DFT results

In5N2Sb3 [Imm2] | r²SCAN | electronic DOS in a window of about ±0.2 eV centered on the Fermi energy 0.235 states/eV per atom
HfFeBC [P4/nmm], +3% biaxial strain in the (001) plane | r2SCAN+SOC (remark: not the ground state) | electronic DOS in a window of about ±0.2 eV centered on the Fermi energy 0.306 states/eV per atom | highest spin moment of any atom 1.651 Bohr magnetons | maximum absolute m_orb over all atomic sites 0.039 Bohr magnetons
TaNb6 [I4/mmm], +0.8% biaxial strain in the (001) plane | r2SCAN+rVV10 | electronic DOS in a window of about ±0.2 eV centered on the Fermi energy 1.484 states/eV per atom
EuCu2Si2 [I4/mmm] | rMS-RPBEl | electronic DOS in a window of about ±0.2 eV centered on the Fermi energy 1.224 states/eV per atom | spin polarization ratio near the Fermi energy 75.15 % | highest spin moment of any atom 6.431 Bohr magnetons
AgCu5Sn2 [Pmm2] | mBEEF | electronic DOS in a window of about ±0.2 eV centered on the Fermi energy 0.241 states/eV per atom
Sr2Pd4As3 [I-4m2], at 4 GPa | r2SCAN+rVV10 | electronic DOS in a window of about ±0.2 eV centered on the Fermi energy 0.408 states/eV per atom
Nb2SSe3 [P3m1] | LDA (VWN) | electronic DOS in a window of about ±0.2 eV centered on the Fermi energy 0.962 states/eV per atom
Mo3Au5 [Pmm2], on the lattice of Mo3Pd5 | AM05 | electronic DOS in a window of about ±0.2 eV centered on the Fermi energy 0.588 states/eV per atom
Ru5Rh3 [Im-3m], on the lattice of Ru5Co3 | MS-B86bl | electronic DOS in a window of about ±0.2 eV centered on the Fermi energy 1.382 states/eV per atom | spin polarization ratio near the Fermi energy -12.98 % | highest spin moment of any atom 1.045 Bohr magnetons
TiW2Al5 [P4/mmm], +1% uniaxial strain along [110], other dimensions held | BEEF-vdW | electronic DOS in a window of about ±0.2 eV centered on the Fermi energy 0.642 states/eV per atom | strain energy 1.369 meV/atom | σ_uniaxial (tensile > 0) 2.922 GPa
Mg6BiSbN [F-43m], +3% biaxial strain in the (001) plane, other dimensions held | LAK | electronic DOS in a window of about ±0.2 eV centered on the Fermi energy 0.377 states/eV per atom
Cd4Pd2GaAl [P-6m2], +1.2% biaxial strain in the (0001) plane | r2SCAN-L | electronic DOS in a window of about ±0.2 eV centered on the Fermi energy 0.245 states/eV per atom | mean in-plane stress (negative in compression) 2.266 GPa
Ti5Al2C3 [R-3m], +2% biaxial strain in the (11-20) plane | r²SCAN | electronic DOS in a window of about ±0.2 eV centered on the Fermi energy 0.325 states/eV per atom | strain energy 11.51 meV/atom | mean in-plane stress (negative in compression) 6.775 GPa
ScHf4Tl5 [P4/mmm] | GGA-PBEsol (remark: doubtful) | electronic DOS in a window of about ±0.2 eV centered on the Fermi energy 0.751 states/eV per atom
PdNb2S6 [C2/m], at 2 GPa | r2SCAN+D3(BJ) | electronic DOS in a window of about ±0.2 eV centered on the Fermi energy 0.144 states/eV per atom
Nb5CN4 [R-3m] | GGA-PBEsol (remark: doubtful) | electronic DOS in a window of about ±0.2 eV centered on the Fermi energy 0.480 states/eV per atom
CaMoMnP2 [I-4m2] | MS-PBEl | electronic DOS in a window of about ±0.2 eV centered on the Fermi energy 0.541 states/eV per atom | spin polarization ratio near the Fermi energy -8.54 % | highest spin moment of any atom 2.718 Bohr magnetons
Pt2PbGa2 [P63/mmc] | vdW-DF3-opt1 | electronic DOS in a window of about ±0.2 eV centered on the Fermi energy 0.367 states/eV per atom
Hf3CoNi2Si3 [P3m1] | HSE | electronic DOS in a window of about ±0.2 eV centered on the Fermi energy 0.345 states/eV per atom
TiWPt2Al4 [Pmm2] | GGA-PBEsol | electronic DOS in a window of about ±0.2 eV centered on the Fermi energy 0.520 states/eV per atom
Ti3CoIr2Si3 [P3m1] | vdW-DF | electronic DOS in a window of about ±0.2 eV centered on the Fermi energy 0.689 states/eV per atom
CuPtO3 [Cmmm] | WC | electronic DOS in a window of about ±0.2 eV centered on the Fermi energy 0.486 states/eV per atom
TcPt3O6 [Cmmm] | PBEsol+U | electronic DOS in a window of about ±0.2 eV centered on the Fermi energy 0.421 states/eV per atom
A15 V3Co, -3% uniaxial strain along [001], other dimensions held | r2SCAN+rVV10 | electronic DOS in a window of about ±0.2 eV centered on the Fermi energy 0.638 states/eV per atom | strain energy 16.70 meV/atom | σ_uniaxial (tensile > 0) -14.96 GPa
UAsSe [P4/nmm] | PBEsol+SOC | electronic DOS in a window of about ±0.2 eV centered on the Fermi energy 1.476 states/eV per atom | highest spin moment of any atom 1.638 Bohr magnetons | maximum absolute m_orb over all atomic sites 2.171 Bohr magnetons [experimental value: ordered moment = 1.5 μB (ZrSiS type, for U)]
Ta2TiSiC4 [P3m1] | GGA-PBEsol | electronic DOS in a window of about ±0.2 eV centered on the Fermi energy 0.456 states/eV per atom
NbMoCdC [P-3m1] | HSE | electronic DOS in a window of about ±0.2 eV centered on the Fermi energy 0.441 states/eV per atom
Hf5Zn [P4/mmm] | WC | electronic DOS in a window of about ±0.2 eV centered on the Fermi energy 1.163 states/eV per atom
CoAl5 [P-62m] | WC | electronic DOS in a window of about ±0.2 eV centered on the Fermi energy 0.675 states/eV per atom
PtCoNi2B4 [Pm] | GGA-PBEsol | electronic DOS in a window of about ±0.2 eV centered on the Fermi energy 0.507 states/eV per atom
AgMnSi [P4/nmm] | DFT-LDA | electronic DOS in a window of about ±0.2 eV centered on the Fermi energy 0.441 states/eV per atom | spin polarization ratio near the Fermi energy -42.26 % | highest spin moment of any atom 2.003 Bohr magnetons
C15 ScAl2 | AM05 | electronic DOS in a window of about ±0.2 eV centered on the Fermi energy 0.631 states/eV per atom